When Ba<sub>2</sub>ZrPdO<sub>6</sub> [Fm-3m] is calculated with DFT-PBEsol (remark: doubtful), the direction-averaged optical dielectric constant is 7.038 and the long-wavelength refractive index n<sub>∞</sub> averaged over polarisation directions is 2.653. When CuNbO<sub>3</sub> [C2/m] ((001) biaxial strain, ε<sub>∥</sub> = +2.4%, ε<sub>⊥</sub> = 0) is calculated with DFT-PBEsol (remark: doubtful), the direction-averaged optical dielectric constant is 6.356 and the long-wavelength refractive index n<sub>∞</sub> averaged over polarisation directions is 2.521. We ran DFT-PBEsol on orthorhombic barium silicide [Pnma] ([010] axis strained by -3%, remaining dimensions unchanged) (remark: doubtful) and found that its direction-averaged optical dielectric constant is 14.90 and its long-wavelength refractive index n<sub>∞</sub> averaged over polarisation directions is 3.860. When K2RbTeH [No. 123] is calculated with DFT-PBEsol, the direction-averaged optical dielectric constant is 3.984, the long-wavelength refractive index n<sub>∞</sub> averaged over polarisation directions is 1.996 and the birefringence Δn (n<sub>e</sub> − n<sub>o</sub>) is 0.009. When Sc<sub>4</sub>Al<sub>3</sub>InO<sub>12</sub> [P-1] is calculated with DFT-PBEsol, the direction-averaged optical dielectric constant is 4.567 and the long-wavelength refractive index n<sub>∞</sub> averaged over polarisation directions is 2.137. When tetragonal lanthanum orthovanadate is calculated with DFT-PBEsol, the direction-averaged optical dielectric constant is 4.250, the long-wavelength refractive index n<sub>∞</sub> averaged over polarisation directions is 2.062 and the birefringence Δn (n<sub>e</sub> − n<sub>o</sub>) is 0.231. When TlHfS<sub>2</sub>Cl [P2<sub>1</sub>/m] (-3% uniaxial deformation along [010]) is calculated with DFT-PBEsol (remark: doubtful), the direction-averaged optical dielectric constant is 7.490 and the long-wavelength refractive index n<sub>∞</sub> averaged over polarisation directions is 2.737. We ran DFT-PBEsol on BaSiSe<sub>3</sub> [C2/m] and found that its direction-averaged optical dielectric constant is 6.493 and its long-wavelength refractive index n<sub>∞</sub> averaged over polarisation directions is 2.548.